Calculated properties

We ran r²SCAN on Gd-substituted wurtzite AlN (16.7% cation-site substitution) (uniform switching path through layered-hexagonal, (0001) film, ε_biax = +1%, one quasirandom Al₄₀Gd₈N₄₈ cell) and found that its spontaneous polarization (half the charge switched along c) is 116.2 μC/cm².

We ran RPBE//rev-vdW-DF2 on the reaction Mo(PF2)2(PF3)2* → Mo(PF2)2(PF3)* + PF3* on Mo(110) (remark: this method puts whole depositions too far uphill; a ligand is bound by another atom than usual) and found that its reaction energy (each species adsorbed separately) is -0.32 eV.

We ran B2GP-PLYP-D3(BJ)//ωB97X-D3(BJ) on gaseous AsEt2 (name: diethylarsenic) and found that its adiabatic ionization energy is 7.42 eV.

We ran harmonic transition-state theory on r²SCAN+rVV10//rev-vdW-DF2 on the reaction Co(Cp)* + H* → Co* + CpH* on Co/Si-terminated CoSi(100) (remark: the same calculation in rev-vdW-DF2 missed its lab check on barriers; the energy of spin polarization is rev-vdW-DF2's; may be too high, as its change with spin is borrowed; the saddle is only one stage's, and another may be higher; DFT didn't follow the whole path; the slab's lower magnetic state isn't used) and found that its log10 of the forward rate constant in s⁻¹ (200 °C, per site at unit coverages) is -24.3, its log10 of the forward rate constant in s⁻¹ (300 °C, per site at unit coverages) is -18.0, its log10 of the forward rate constant in s⁻¹ (400 °C, per site at unit coverages) is -13.6 and its log10 of the backward rate constant in s⁻¹ (300 °C, per site at unit coverages) is -0.7.

We ran scalar-relativistic PBE0 on an isolated Ga⁰–Rh⁰ atom pair (ΔE = E_pair − ΣE_atom, lowest electronic state identified) (remark: not checked against measurements) and found that its interaction energy (1.3 Å apart) is 35.28 eV, its interaction energy (1.4 Å apart) is 20.74 eV, its interaction energy (1.5 Å apart) is 11.56 eV, its interaction energy (1.6 Å apart) is 5.781 eV, its interaction energy (1.8 Å apart) is -0.020 eV and its interaction energy (2 Å apart) is -1.980 eV.

We ran HSE06//r²SCAN+rVV10 on F-exchanged Si(100)-(2×1):Cl (one Cl per dimer atom) with 5.1 Cl per nm² converted to F (in-plane supercell area: 1.18 nm2) (remark: r2SCAN+rVV10 missed its lab check on level shifts) and found that its highest occupied level of the slab's upper half (relative to vacuum) is -6.91 eV and its lowest unoccupied level of the slab's upper half (relative to vacuum) is -5.22 eV.

When β-Ga₂O₃ (space group C2/m) doped with 3.2×10²¹ cm⁻³ Sb (8.33% substitution on the Ga sublattice) (neutral dopant in a periodic supercell, site coordinated by 6 O, undoped r2SCAN lattice parameters, Cs site symmetry, without SOC) is calculated with LAK on r²SCAN geometries (remark: not checked against measurements), the calculated mean energy of the Sb s level in the gap (above the valence band edge) is 2.43 eV, the calculated bottom of the Sb s level in the gap (above the valence band edge) is 1.92 eV, the calculated top of the Sb s level in the gap (above the valence band edge) is 2.62 eV, the filling of the Sb s level in the gap is 100 % and the share on Sb of the Sb s level in the gap is 36 %.

When the CH₃CHO adsorbate on W(110) is calculated with detailed balance with unit sticking on rev-vdW-DF2 (remark: this method missed its lab check on binding energies), the log10 of the desorption rate constant in s⁻¹ (200 °C) is -5.3, the log10 of the desorption rate constant in s⁻¹ (300 °C) is -1.3 and the log10 of the desorption rate constant in s⁻¹ (400 °C) is 1.5.